DFT results

| Formula | Symmetry | Case | Theory | Remark | Result |
|---|---|---|---|---|---|
| bond scission step Si(CH3)3(OC(CF3)(CHC(CF3)(O)))(ad) → Si(CH3)2(OC(CF3)(CHC(CF3)(O)))(ad) + CH3(ad) at the (111) face of Ir | - | - | harmonic transition-state theory on RPBE//rev-vdW-DF2 | - | log10 of the backward rate constant in s⁻¹ (300 °C, per site at unit coverages) -6.3; log10 of the reaction probability per collision from the gas (300 °C) -27.4 |
| gas-phase fragmentation of Ru(CO) into atomic ruthenium and CO | - | - | B2GP-PLYP-D3(BJ)//ωB97X-D3(BJ) | not checked against measurements; an atom's spin-orbit lowering may be too small | bond dissociation energy at 0 K 2.17 eV |
| clean W(110) | - | reaction Hf(NEtMe)4 → Hf(NEtMe)3* + NEtMe* (Hf(NEtMe)4 = tetrakis(ethylmethylamido)hafnium), 1.13 nm² cell, gas at 10 Pa | transition-state theory on rev-vdW-DF2//r2SCAN+rVV10 | this method missed its lab check on sticking probabilities; crowded by its periodic images; with estimated vibrations | log10 of the rate constant of the reaction from the adsorbed state in s⁻¹ (250 °C) 7.8 |
| 4H-silicon carbide | - | Zr_Si, 4H polytype, charge 0, on the Si site with 4 C at 1.88 to 1.89 Å, atom: C with 4 Si at 1.91 to 1.93 Å and 1 Zr at 3.01 Å, 3.0 Å from the defect | PBEsol ΔSCF on r2SCAN geometries | such values missed their lab check | core-level C 1s binding-energy shift (relative to the same site in the perfect crystal) 0.21 eV; core-level C 1s binding-energy shift (relative to the mean over C's sites in the perfect crystal) 0.23 eV |
| bare Mo(110) | - | surface Mo atom (bonded to H and 10 Mo; level with the adsorbate-free surface's top heavy atom; one of 2 alike) beside the adsorbed product of the step NMe2* → MeN=CH2* + H* (earlier: NMe2 is adsorbed alone), coverage 0.89 per nm² | r2SCAN on r2SCAN+rVV10 geometries | the product may have lower forms | Bader charge of Mo (ground state) 0.12 e; Bader charge of Mo (with the core hole, counting its charge) -0.33 e; range of the initial-state Mo 3d5/2 shifts over the like atoms (highest less lowest) 0.06 eV |
| magnesium aluminate spinel | Fd-3m, cubic | Ga_Mg | DD-RSH-CAM | a lower state may be missing; a further charge may be stable; this method missed its lab check | highest stable charge 1 e; lowest stable charge -1 e |
| Zn-Ti codoped zincblende GaN with 25% and 25% of the cations replaced, respectively | - | stress-free, one quasi-random Ga24Zn12Ti12N48 cell | r2SCAN | not checked against measurements | lattice constant a 4.545 Å |
| gas-phase reaction H2O + SiH(NH2)3 → H2 + Si(OH)(NH2)3 | - | second reactant: a molecular model of a hydride on nitride; surface modeled: silicon nitride | ωB97X-D3(BJ) | - | reaction entropy at 298 K and 1 bar -28.8 J/(mol K); zero-point contribution to the reaction enthalpy -12.8 kJ/mol |
| cubic boron arsenide | F-43m, cubic | Ge_B, charge +1 | r2SCAN | - | on-site force constant of Ge (in any direction) 19.7 eV/Å² |
| transition state of the gas-phase abstraction Ir(MeCp)(chd) + O → Ir(cyclo[C(CH2)CHCHCHCH])(chd) + OH | - | triplet path; chd: 1,3-cyclohexadiene | ωB97X-D3(BJ) | - | magnitude of the imaginary frequency 945 cm-1; total Hirshfeld charge on the first reactant's atoms 0.13 e; net spin population on the first reactant's atoms 0.48 |
| a-InZnO (In:Zn = 1:3) | - | O atom (bonded to 3 In and 2 Zn; to 3 In and 1 Zn without the defect; 3.13 Å from the defect) at an O vacancy (charge +2; the missing O was bonded to 2 In and 2 Zn; nearest metals In at 2.1 Å, Zn at 2.6 Å, Zn at 2.6 Å, In at 2.7 Å and Zn at 3.2 Å) | r2SCAN | not checked against measurements; a learned potential made the glass; includes a lasting rearrangement of the glass; without the cell's charged background, about 0.2 eV higher per unit of positive charge; with the core hole its sign may differ | initial-state O 1s binding-energy shift (relative to its element's mean in the defect-free film) 0.86 eV; initial-state O 1s binding-energy shift (relative to the same atom without the defect) 0.15 eV |
| Si | Fd-3m | (210) surface, 18.2 Å slab, with a stepped cut in a cell of 6.66 × 10.18 Å at 103°, for the Si atom 1.04 Å below the outermost atom | r2SCAN | - | Bader charge -0.28 e; shortest Si-Si distance 2.281 Å |
| Ru(0001)-(2×2) with 0.25 ML of O in hcp sites | - | surface Ru atom (bonded to H and 9 Ru; 1.2 Å below the adsorbate-free surface's top heavy atom; one of 2 alike) beside intact adsorbed trisilylamine, coverage 0.99 per nm² | r2SCAN ΔSCF on r2SCAN+rVV10 geometries | its lab check passed, but had no case like this; at best metastable, as a reacted form is lower | core-level Ru 3d5/2 binding energy (from the Fermi level, calibrated to one measured line) 279.59 eV; core-level Ru 3d5/2 binding-energy shift (relative to the substrate's own line) -0.40 eV; initial-state part of the Ru 3d5/2 shift (relative to the substrate's own line) -0.39 eV; final-state (screening) part of the Ru 3d5/2 shift (relative to the substrate's own line) -0.01 eV |
| IrSi | Pnma | Ir on Si's site paired with one Si vacancy | RPBE | the same calculation in r2SCAN missed its lab check on diffusion in compounds; the perfect crystal would probably distort at 0 K; the crystal distorts easily, so it may depend on the cell | migration barrier (along b) 0.73 eV |
| COOH adsorbed on Si-terminated tetragonal WSi2(112) | - | - | RPBE//rev-vdW-DF2 | the same calculation in rev-vdW-DF2 missed its lab check | formation energy (against H2O(g), CH4(g) and H2(g)) 2.10 eV |
| gallium nitride | - | Re_Ga | r2SCAN with HSE06 band edges | a further charge may be stable | lowest stable charge 0.00 e |
| surface reaction Al(CH3)3F(ads) + RhF5(ads) → Al(CH3)2F(ads) + Rh(CH3)F5(ads) on Rh(111) | - | - | harmonic transition-state theory on optB88-vdW//rev-vdW-DF2 | the same calculation in rev-vdW-DF2 missed its lab check on barriers; a bond is so stretched that an adsorbate may be little more than its pieces; a pose with a barely broken bond is lower; only an estimate, as no saddle converged; further bonds break past the saddle | log10 of the forward rate constant in s⁻¹ (200 °C, per site at unit coverages) 5.7; log10 of the forward rate constant in s⁻¹ (300 °C, per site at unit coverages) 6.8; log10 of the forward rate constant in s⁻¹ (400 °C, per site at unit coverages) 7.6 |
| monoclinic HfO2(-111) hydroxylated to 2.3 bridged and 2.3 terminal OH groups/nm² | - | Hf atom (in C2H6HfN; bonded to N, and to 4 O of the surface) of the adsorbed product of the step O-H* + (O)2Hf(NMe2)2* → (O)3Hf(NMe2)* + HNMe2 (earlier: Hf(NMe2)4 binds at O-H and loses NMe2 as HNMe2, then the grafted group loses NMe2 as HNMe2 to another O-H), coverage 0.76 per nm² | PBEsol ΔSCF on r2SCAN+rVV10 geometries | its lab check passed, but had no case like this; the product may have lower forms; less sure for a transition metal in a compound | core-level Hf 4f7/2 binding-energy shift (relative to the substrate's own line) -1.03 eV |
| unsupported (001) nanosheet comprising 8 cationic layers of orthorhombic Pbcn-Hf0.5Zr0.5O2 | - | indexed on a 5.0 × 5.7 × 5.2 Å cell, Hf and Zr in alternate planes, bare | r2SCAN+rVV10 | not checked against measurements | spacing between cation layers 1 and 2 (counted from the surface, mean of both faces) 2.567 Å; spacing between cation layers 2 and 3 (counted from the surface, mean of both faces) 2.636 Å; spacing between cation layers 3 and 4 (counted from the surface, mean of both faces) 2.585 Å; spacing between cation layers 4 and 5 (counted from the surface, mean of both faces) 2.620 Å |
| CdF2(111) | - | reaction CdCl* + F* → Cd vacancy + CdFCl(g) at a top Cd atom (originally bonded to 7 F), 1.50 nm² cell | rev-vdW-DF2//r2SCAN+rVV10 | not checked against measurements | desorption energy of the etch product 3.72 eV |
| non-crystalline Si3N4 with 4.3 surface NH2 and 4.3 surface NH per square nanometer | - | reaction N-H* + HfCpCl3 → N-Hf(C5H5)Cl2* + HCl (HfCpCl3 = trichloro(cyclopentadienyl)hafnium) at a full inhibitor layer of acetylacetone (enol) (bound by Hacac + NH2* → C5H7O2* + NH3; 3.4 per nm²), 1.16 nm² cell, gas at 10 Pa | transition-state theory on rev-vdW-DF2//r2SCAN+rVV10 | not checked against measurements; from a constrained structure, not a true saddle; its edge-sharing tetrahedra may be unusually reactive; one patch of a glass that a learned potential made; the slab has a lower form; with estimated vibrations | log10 of the rate constant of the reaction from the adsorbed state in s⁻¹ (250 °C) -45.6 |
| zircon-type hafnium silicate | - | F_O, charge 0, spin 1/2, about Cs symmetry, nucleus: O with 1 Si at 1.64 Å and 2 Hf at 2.10 to 2.29 Å, 2.85 Å from the atom with the most spin, mean of 2 alike | PBEsol on HSE06 geometries | this charge is never the stable one | isotropic ¹⁷O hyperfine coupling a -44.0 MHz; axial ¹⁷O hyperfine coupling b (A∥ = a + 2b) -9.87 MHz; net spin on the atom (in its Voronoi cell) 0.076 electrons |
| amorphous In-Ga-Zn oxide (In:Ga:Zn = 2:1:2) | - | O atom (bonded to 2 In and 2 Zn at 1.97 to 2.18 Å), defect-free, quenched sample 4 | HSE06 on r2SCAN geometries | such values missed their lab check; a learned potential made the glass | quadrupole coupling C_Q of ¹⁷O -1.87 MHz |
| reaction Ru(chd)* → Ru(cyclo[CH2CHCHCHCHCH])* + H* on Ru/Si-terminated CsCl-type RuSi(110) | - | chd: 1,3-cyclohexadiene | RPBE//rev-vdW-DF2 | this method puts whole depositions too far uphill | reaction energy (each species adsorbed separately) 0.20 eV |
| polar orthorhombic (Pca21) ZrO2 with Al on 3.12% of the cation sites, Gd on 3.12% of the cation sites and compensating vacancies on 1.56% of the O sites | - | stress-free, one quasi-random Zr30AlGdO63 cell | LDA | - | mean static permittivity (at fixed strain) 25.1; static permittivity along the long axis a (at fixed strain) 20.6; static permittivity along b (at fixed strain) 26.7; static permittivity along the polar axis c (at fixed strain) 28.1 |
| AbA BaB AbA-stacked WS2/MoS2/WS2 heterotrilayer | - | sites lettered from the bottom, anions in capitals, strained to a common lattice | LDA | not checked against measurements | valence band maximum relative to the vacuum above -5.442 eV; conduction band minimum relative to the vacuum above -4.426 eV |
| gaseous MoCl2(OMe)⁺ | - | triplet, cation of: dichloro(methoxo)molybdenum | ωB97X-D3(BJ) | - | Mo-Cl distance (center to ligand) 2.185 Å; Mo-O distance 1.741 Å; Cl-Mo-Cl angle 113 degrees; Cl-Mo-O angle 123 degrees |
| rutile TiO2 with 1 Ti replaced by Zr in a supercell of 8 formula units | - | (110) film clamped to the lattice of RuO2, space group P1 | DD-PBE0 on r2SCAN+rVV10 geometries | not checked against measurements; functionals give different space groups; for one orientation of the dopants | calculated band gap 3.18 eV |
| bare amorphous Al2O3 substrate | - | surface Al atom (bonded to 3 O, and to Cl of the adsorbate; 0.1 Å below the adsorbate-free surface's top heavy atom) beside reacted HCl (split into Cl (on Al) and H (on O)), coverage 0.90 per nm² | PBEsol ΔSCF on r2SCAN+rVV10 geometries | its lab check passed, but had no case like this; one small patch, and a learned potential made the glass; its calibration, in a metal, may not carry over; other products may be lower | core-level Al 2p3/2 binding energy (from the vacuum level of the adsorbate-free surface, calibrated to one measured line) 79.74 eV |
| the reaction Ta(HN(CH3)2)N* → TaN* + HN(CH3)2* on N-terminated ε-TaN(10-11) | - | - | optB88-vdW//rev-vdW-DF2 | the same calculation in rev-vdW-DF2 missed its lab check | activation barrier from the adsorbed reactant 0.79 eV |
| a-Al2O3 on a-SiO2 | - | Al atom (bonded to 3 O at 1.73 to 1.87 Å and 1 Al at 2.58 Å; 1.2 Å from the defect's centre; 3.8 Å into the amorphous Al2O3 from the interface) at an O vacancy (charge 0; 4.4 Å into the amorphous Al2O3 from the interface) in a stack | PBEsol ΔSCF on HSE06 geometries | atoms' shifts narrowly missed their lab check; one small model of the interface; includes a wider rearrangement of the stack; atoms move off their sites; the frozen core made Al's shifts 12% off in test molecules | core-level Al 2p binding-energy shift (relative to the same atom without the defect) -0.28 eV; initial-state part of the Al 2p shift (relative to the same atom without the defect) 0.24 eV; final-state (screening) part of the Al 2p shift (relative to the same atom without the defect) -0.52 eV |
| isolated system of one neutral ruthenium atom and one neutral lutetium atom | - | lowest electronic state found, spin-unrestricted | scalar-relativistic r2SCAN | - | expectation value of S² (1.4 Å apart) 0.75; expectation value of S² (1.5 Å apart) 0.75; expectation value of S² (1.6 Å apart) 0.75; expectation value of S² (1.8 Å apart) 0.76; expectation value of S² (2 Å apart) 0.78 |